According to PBE0-D3(BJ)//ωB97X-D3(BJ), Al(CH3)2Cl + HI → Al(CH3)ClI + CH4 (gas-phase protonolysis) (remark: the same calculation in ωB97M-V missed its lab check on activation energies) has a Δ‡H at 298 K (singlet PES, referenced to separated reactants) of -2.8 kJ mol⁻¹.

According to HSE06 (partly with r2SCAN force constants) + T-matrix and Boltzmann transport, a magnesium-on-zirconium substitution in baddeleyite (zirconia) (charge state -2, free-carrier scattering neglected, directionally averaged) (remark: the same calculation in r2SCAN missed its lab check on dopants that give free carriers; the defect's scattering is probably a little low; the host's anharmonic force constants fit less well than usual) has a critical defect concentration for a 10% drop in κ_L at 300 K of 6.6e+19 cm⁻³.

According to a collision-limit estimate on PBE0-D3(BJ), the gas-phase reaction ZnCl(StBu) → ZnCl + StBu (remark: not checked against measurements) has an upper-limit estimate of log10(k_∞ / s⁻¹) at T = 200 °C of -17.2, an upper-limit estimate of log10(k_∞ / s⁻¹) at T = 300 °C of -11.0 and an upper-limit estimate of log10(k_∞ / s⁻¹) at T = 400 °C of -6.6.

At the HSE06 level, a pair made of a carbon-on-silicon substitution and an oxygen-site vacancy in low quartz (silica) (charge -1, spin 1/2, about C1 symmetry, nucleus: O with 1 C at 1.38 Å and 1 Si at 1.64 Å, 1.38 Å from the atom with the most spin) shows a principal component of A(¹⁷O) with the smallest absolute value of -11.7 MHz, a principal component of A(¹⁷O) with the second-largest magnitude of -12.9 MHz, a ¹⁷O A-tensor eigenvalue of largest magnitude of -50.6 MHz and a core correction A_1c to the ¹⁷O Fermi-contact hyperfine coupling of 8.09 MHz.

According to PBEsol ΔSCF on r2SCAN geometries, N on O's site next to a vacancy of O in alpha-Al2O3 in R-3c (charge -1, atom: O with 4 Al at 1.83 to 2.02 Å, 2.6 Å from the defect) (remark: such values missed their lab check) has a ΔE_B(O 1s) relative to the perfect crystal of -0.65 eV.

At the harmonic transition-state theory on r2SCAN+rVV10//rev-vdW-DF2 level, the reaction W(CH3C(CH2)(CH3)N)((CH3)3CN)* → W((CH3)3CN)* + CH3C(CH2)(CH3)N* on Si-terminated tetragonal WSi2(112) (remark: the same calculation in rev-vdW-DF2 missed its lab check on barriers; the saddle has no imaginary mode on a rigid slab) shows a log10 of the rate constant of the forward reaction in s⁻¹ at 200 °C of -5.5, a log10 of the rate constant of the forward reaction in s⁻¹ at 300 °C of -2.3, a log10 of the rate constant of the forward reaction in s⁻¹ at 400 °C of 0.0 and a log10 of the reverse rate constant in s⁻¹ at 300 °C, per site at unit coverages of -0.7.

According to optB88-vdW//rev-vdW-DF2, the reaction chd* → cyclo[CH2CHCHCHCHCH]* + H* on Si-terminated Mo3Si(110) (chd: 1,3-cyclohexadiene) (remark: the same calculation in rev-vdW-DF2 missed its lab check) has a transition-state energy relative to the adsorbed reactant of 0.88 eV and a transition-state energy referenced to the vapor-phase reactant of -0.53 eV.

According to scalar-relativistic r2SCAN, the S + Ti system (two neutral atoms in free space) (energies in the center-of-mass system, collision at zero impact parameter, lowest state found) (remark: not checked against measurements; r2SCAN's free Ti atom has a configuration that isn't the lowest in CCSD(T)) has a classical turning point at 1 eV of 1.572 Å, a classical turning point at 3 eV of 1.519 Å, a classical turning point at 10 eV of 1.390 Å, a classical turning point at 30 eV of 1.185 Å and a classical turning point at 100 eV of 0.925 Å.

According to r2SCAN with a full core hole, an O atom (neighbours Ga at 1.85 Å (which has 4 O), Zn at 2.04 Å (3 O), Zn at 2.05 Å (5 O), In at 2.14 Å (5 O)) in amorphous InGaZnO4 of low density (5.53 g/cm³) (defect-free, quenched sample 3, 1 eV broadening, energy scale calibrated to ZnO's measured peak) (remark: such values missed their lab check; a learned potential made the glass) has an oxygen K-edge XAS onset (0.25 Mb cross-section threshold) of 532.64 eV, an O K-edge XAS centroid (528–548 eV) of 538.65 eV, a position of the 1st of 2 absorption peaks at the O K edge of 535.1 eV and an energy of the 2nd of 2 peaks in the O K-edge XANES of 539.1 eV.

At the CCSD(T)//ωB97X-D3(BJ) level, gaseous SnH3Et (name: ethyltrihydridotin) (remark: not checked against measurements; the ion is at best metastable) shows an adiabatic electron affinity of -0.61 eV and a negative-ion vertical detachment energy of 0.79 eV.

At the r2SCAN ΔSCF on r2SCAN+rVV10 geometries level, a C atom (in C9H17HfN2O3; bonded to 2 H, N and O) of the adsorbed product of the step O-Hf(C5H5)(NMe2)2* + O3 → O-Hf(C5H5)(NMe2)(NMeCH2-OOOH)* (earlier: HfCp(NMe2)3 binds at O-H and loses NMe2 as HNMe2) on hydroxylated m-HfO2(-111) slab with 2.3 singly coordinated and 2.3 bridge-bonded OH groups per nm² of surface (θ = 0.76 nm⁻²) (remark: its lab check passed, but had no case like this; the product may have lower forms) shows a C 1s core ionization energy (relative to the vacuum level of the surface with no adsorbate, calibrated using one experimental peak) of 292.07 eV.

According to ωB97M-V//ωB97X-D3(BJ), the gas-phase dissociation Cu(acac)(NH3)⁺ → Cu(acac) + NH3⁺ (acac: acetylacetonato) (remark: not checked against measurements; the double hybrid and the other functionals disagree) has a ΔE_diss(0 K) of 4.69 eV.

At the r2SCAN+rVV10 with HSE06 band edges level, an antimony-on-phosphorus substitution in In4AsP3 in #215 (ordered phase of the alloy, optimal growth conditions for incorporation, chemical potentials of -0.41 eV (Sb) and -0.7 eV (P) relative to their elemental references) (remark: not checked against measurements) shows a defect formation energy at the valence band maximum (q = 0) of 0.28 eV and a ΔH_f (E_F = E_VBM + E_g/2) of 0.28 eV.

At the PBEsol level, a tantalum-on-copper substitution in khatyrkite (copper dialuminide) (remark: not checked against measurements) shows a relaxation volume of 14.1 Å^3, a slope of the defect formation energy versus biaxial strain in the (001) plane (tensile positive) of -111 meV/% and a strain derivative of the defect formation energy under uniaxial tension along [100] of -36 meV/%.

At the rev-vdW-DF2 level, CH3I adsorbed on (10-11)-oriented ε-TaN terminated by nitrogen atoms shows a minimum bond length from adsorbed-species iodine to surface tantalum of 2.80 Å, an intramolecular C–H bond length of the adsorbed species of 1.09 Å and an intramolecular C–I bond length of the adsorbed species of 2.28 Å.

At the r2SCAN-D4/SMD//B3LYP-D4 level, the reaction of HF with Si(OH)3–NHCH3 (model compound for SiCN) that cleaves the Si–N linkage in aqueous solution (associative pathway, 3 additional explicit waters, etchant concentration 1 mol/L) (remark: this method missed its lab check; the change with temperature is unreliable; ωB97M-V's Si-N barriers are far below those from measured etch rates) shows a log10 of the Eyring rate constant per bond (s⁻¹) at 80 °C and 1 M etchant of 10.1.

According to DD-r2SCAN, Ge on La's site next to a vacancy of La in hexagonal La2O3 in P-3m1 (in its lowest form at each charge) (remark: not checked against measurements) has a lowest diagonal component of the elastic dipole tensor in its principal axes, for charge state -2 and a Fermi level at the valence band edge (positive if it swells the crystal) of -9.0 eV, a second-largest principal value of the elastic dipole tensor P_ij at q = -2 with the Fermi level at the valence band edge (positive sign for expansion) of -4.4 eV and a most positive principal value of the elastic dipole tensor for charge state -2, Fermi level pinned at the VBM (positive for an expansive defect) of 2.2 eV.

According to RPBE//r2SCAN+rVV10, the reaction In(C2H5)2* + F* + C2H6(g) → In(C2H5)3* + HF(g) at a top In atom (originally bonded to 6 F) on InF3(01-12) surface (1.17 nm² supercell) (remark: not checked against measurements; a ligand is more a radical than an anion; a state may be metastable; electrons also move or pair; its electronic state is in doubt) has a reaction energy of the ligand's uptake of 2.91 eV.

According to RPBE ΔSCF on r2SCAN+rVV10 geometries, a Zr atom (bonded to 4 Cl, and to 2 Ir of the surface) of intact adsorbed ZrCl4 on bare Ir(111) slab (θ = 0.98 nm⁻²) (remark: not checked against measurements; less sure for a transition metal in a compound) has a Zr 3d5/2 binding energy shift relative to Zr bonded to 4 Cl in gas-phase ZrCl4, with the work function of the adsorbate-free surface added of -3.33 eV.

According to ωB97M-V//ωB97X-D3(BJ), the gas-phase dissociation C3F8⁻ (much stretched) → C2F5⁻ + CF3 (parent molecule: octafluoropropane) (remark: not checked against measurements; the ion is at best metastable) has a ΔE_diss(0 K) of 1.95 eV.

According to rev-vdW-DF2, AlHI2 adsorbed on Al-terminated Al3Ta(110) has a minimum Al(ads)-Al(surf) bond distance of 2.63 Å, a minimum bond length from adsorbed-species aluminum to surface tantalum of 2.69 Å, a minimum bond length from adsorbed-species hydrogen to surface aluminum of 1.77 Å, a minimum bond length from adsorbed-species iodine to surface aluminum of 2.92 Å, an intramolecular Al–H bond length of the adsorbed species of 1.77 Å and an intramolecular Al–I bond length of the adsorbed species of 2.66 Å.

According to ωB97M-V//ωB97X-D3(BJ), gaseous BeBr2 (name: beryllium dibromide) has an energy change on structural relaxation of the cation after vertical ionization of -0.02 eV.

According to PBEsol + dilute-defect thermodynamics, CuAl in C2/m (0.2 at.% excess Al, cell with β = 125°) (remark: the same calculation in r2SCAN missed its lab check on diffusion in compounds; a lower path may exist) has a total effective activation energy Q_b for diffusion parallel to the b axis by the Al antisite/vacancy defect pair at 300 °C, sum of formation and migration terms of 1.28 eV and a total effective activation energy Q_b for diffusion parallel to the b axis by the Cu antisite/vacancy defect pair at 300 °C, sum of formation and migration terms of 3.39 eV.

At the harmonic transition-state theory on RPBE//rev-vdW-DF2 level, the decomposition of surface-bound CHCHCCHCHC to surface-bound CCHCHCCHC and hydrogen adatom on Ru(10-11) shows a log10 of the rate constant of the forward reaction in s⁻¹ at 200 °C of 9.3, a log10 of the rate constant of the forward reaction in s⁻¹ at 300 °C of 10.0, a log10 of the rate constant of the forward reaction in s⁻¹ at 400 °C of 10.5 and a log10 of the reverse rate constant in s⁻¹ at 300 °C, per site at unit coverages of 4.9.